Computed values

| compound | space group | case | functional | remark | result |
|---|---|---|---|---|---|
| Ti3MoN2 | Imm2 | +0.75% uniaxial strain along [010] | LDA | - | density of states within about 0.2 eV of the Fermi level 0.690 states/eV per atom; energy relative to the unstrained cell 0.715 meV/atom; uniaxial stress, positive in tension 2.331 GPa |
| Ba2SnTiO6 | P4/mmm | -3% biaxial strain in the (001) plane | GGA-PBE | doubtful | hole mass (harmonic mean over directions) 1.387 m_e; energy relative to the unstrained cell 25.38 meV/atom |
| Ni3Pd | Fm-3m | - | PW91 | - | density of states within about 0.2 eV of the Fermi level 1.593 states/eV per atom; mean Fermi velocity 2.218 10⁵ m/s; spin polarisation near the Fermi level -75.52 %; largest spin moment on one atom 0.705 μB |
| InVCGe | R3m | - | LAK | - | calculated smallest direct gap 0.889 eV |
| MnFe2PdB2 | Cmm2 | - | GGA-PBEsol | - | energy of formation -0.22 eV/atom |
| ordered In0.5Ga0.5N | P3m1 | +1% biaxial strain in the (0001) plane | GGA-PBEsol | - | strain normal to the (0001) plane -0.602 % |
| W2Sn2S7Se | Cm | - | PBE+D3(BJ) | - | density 6.075 g/cm³; mean distance to the nearest neighbour 2.446 Å; lattice constant a 24.01 Å; lattice constant b 3.360 Å; lattice constant c 6.340 Å; β of the conventional cell 103.8 ° |
| GST225 | P1 | - | PET-MAD-S 1.6 (machine-learned potential) | - | volume 32.0 Å³/atom |